Ga2Al4AsPSb4 [#156] by PET-OMat-S+D3(BJ) (machine-learned potential) -> C44 27.47 GPa, largest normal-mode wavenumber at the simulation cell's Brillouin-zone center 424.8 1/cm, ΔE_mix vs. P3m1 GaAl2PSb2 and P3m1 GaAl2AsSb2 -0.570 meV atom⁻¹
Ta3W3N4 [#99] by r2SCAN meta-GGA -> length of lattice vector a 3.030 Å, unit-cell edge length c 12.73 Å
GeSi5N8 [Pm], Al substituting for Si (site 1 of 5), 20% Al by DFT (PBEsol) (remark: doubtful) -> M_tot per cell 0.305 Bohr magnetons, maximum local spin moment 0.148 Bohr magnetons
zinc-blende AlP(110) surface [#216], 7.8 Å thick film by DFT (PBE) -> E_surf 0.89 J m-2
TiZrCN(110) surface [#123], 6.7 Å thick film by r2SCAN meta-GGA -> work function φ 2.94 eV
Ga2Al3P5 [Cm], Zn substituting for Al (site 1 of 3), 16.7% Zn by r2SCAN meta-GGA (remark: doubtful: the cells may differ in a second way, such as a distortion that only some of them made, so their differences needn't come from the stated change) -> calculated maximum bandgap in the neighbourhood of the Fermi energy 1.820 eV
inverse perovskite Sr3PbO by PBE+D3(BJ) -> ΔEf -1.53 eV atom⁻¹
HfTiO4(001) surface [#4], 5.0 Å thick film by DFT (PBE) (remark: doubtful: it includes the strain energy of another functional's geometry) -> E_surf 2.43 J m-2
hexagonal ReB2(10-10) surface, 10.1 Å thick film by DFT (PBE) -> E_surf 3.20 J m-2
Nb3AlCN3 [Pmm2], B substituting for C, 1 in 4 by r2SCAN meta-GGA -> length of lattice vector a 3.075 Å, unit cell dimension b 4.374 Å, unit-cell edge length c 6.233 Å, mean dopant–neighbour distance over the 6 closest atoms 2.196 Å, per-atom volume change ΔV/V0 0.869 %
Nb4AsP3 [#8], +1% biaxial strain in the (001) plane, {101} in the parent tetragonal cell by DFT-LDA -> density of electronic states g(E) within roughly 0.4 eV on either side of the Fermi level 0.264 states/eV per atom
YScInN3 [I4mm], (110) surface, 4.7 Å film by DFT (PBEsol) -> E_surf 0.99 J m-2
orthorhombic tridymite (SiO2) [#20], (110) surface, 13.1 Å thick film by BKS (force field) -> E_surf 2.07 J m-2 [measured: SiO2 (amorphous): mean surface energy 0.26 J/m² (siloxane (Si-O-Si) surface)]
Cd2Mg5Hg3S8TeSe [Pm] by r2SCANh (remark: doubtful: it includes the strain energy of another functional's geometry) -> ΔE_mix vs. Pm Cd2Hg8S8TeSe and Pm Cd2Mg8S8TeSe 7.141 meV atom⁻¹
Al2PSb [#115], neutral missing Sb atom, 32 atoms per supercell, pure elements as reference by DFT (PBE) -> formation energy 2.30 eV
Hf2S [#194] by DFT (PBE) -> ΔEf -1.03 eV atom⁻¹
Y2ScGaN4 [#12] by DFT (PBE) -> conduction-band effective mass 0.29 m₀
rh-In2O3(0001) surface, 7.3 Å thick film by DFT (PBEsol) -> E_surf 1.13 J m-2
LaVGe3 [#194] by r2SCAN meta-GGA -> density of electronic states g(E) within roughly 0.4 eV on either side of the Fermi level 0.444 states/eV per atom
Co4NiSi10 [#2], neutral Ni-on-Co antisite defect (site 2 of 2), 30 atoms per supercell, pure elements as reference by DFT-LDA (remark: doubtful: it includes the strain energy of another functional's geometry) -> formation energy 0.08 eV
AuSn2Sb2 [#41] by DFT (PBEsol) -> length of lattice vector a 6.567 Å, unit cell dimension b 12.07 Å, unit-cell edge length c 6.406 Å, density ρ 8.869 g cm⁻³, mean nearest-neighbour (NN) spacing 2.877 Å, shortest nearest-neighbor distance 2.873 Å
FeB-type HfSi(010) surface [#62], 5.7 Å thick film by DFT (PBE) -> mean nearest-neighbour (NN) spacing 2.542 Å, height difference between the highest and lowest nuclei in the film 4.011 Å, shortest nearest-neighbor distance 2.429 Å
Sc3AlInN5 [#8] by DFT (PBEsol) -> hole effective mass (harmonic mean over directions) 0.581 m₀, ΔE_mix vs. C2/m Sc3In2N5 and C2/m Sc3Al2N5 24.51 meV atom⁻¹
fluorite-type CoSi2(111) surface, 15.3 Å thick film by PET-MAD-S 1.6 (machine-learned potential) -> E_surf 1.50 J m-2